DFT results

When the 119Sn Mössbauer resonance in intermetallic EuAuSn in Imm2 is calculated with r2SCAN, the ⟨δ⟩ relative to CaSnO₃ or SnO₂ is 1.86 mm/s.